DFT results

r2SCAN+rVV10 predicts that a free-standing (-111) slab of monoclinic (P21/c) ZrO2 with 3 cation layers (4 O replaced by 2 F apiece on each surface per 44 Å² cell) (remark: not checked against measurements) has an ECoN in cation layer 1 from the surface (mean of both sides) of 6.6 and an ECoN in cation layer 2 from the surface (mean of both sides) of 6.7.

r2SCAN+rVV10 predicts that a freestanding HfO2 membrane with (010) faces and 2 cation layers, derived from the polar oIII polymorph (Pca2_1) (polar axis ∥ c, uncapped, with in-plane lattice relaxation, areas quoted as cut) (remark: not checked against measurements; the film left that phase as it relaxed, and what it became depends on the search) has an ECoN in cation layer 1 from the surface (mean of both sides) of 5.2.

r2SCAN+rVV10 gives a free-standing (112) film of 3 cation layers cut from tetragonal (P42/nmc) Hf0.5Zr0.5O2 (indexed on a 3.6 × 3.6 × 5.2 Å cell, Hf and Zr in alternate planes, bare, held to its symmetry) (remark: not checked against measurements; keeps its phase only while its symmetry is held) an ECoN in cation layer 1 from the surface (mean of both sides) of 4.8 and an ECoN in cation layer 2 from the surface (mean of both sides) of 4.7.

r2SCAN+rVV10 predicts that a free-standing (100) film of 6 cation layers cut from anatase (I41/amd) TiO2 (bare) (remark: not checked against measurements) has an ECoN in cation layer 1 from the surface (mean of both sides) of 4.5, an ECoN in cation layer 2 from the surface (mean of both sides) of 5.6 and an ECoN in cation layer 3 from the surface (mean of both sides) of 5.9.

r2SCAN+rVV10 gives a theta-Al2O3 (001) slab model (space group C2/m, 6 cation layers, no substrate) (indexed with a = 11.8 Å, b = 2.9 Å, c = 5.6 Å, (2×1) slab, each surface with 1 adsorbed H2O per 34 Å²) (remark: not checked against measurements) an ECoN in cation layer 1 from the surface (mean of both sides) of 4.8, an ECoN in cation layer 2 from the surface (mean of both sides) of 4.9 and an ECoN in cation layer 3 from the surface (mean of both sides) of 4.9.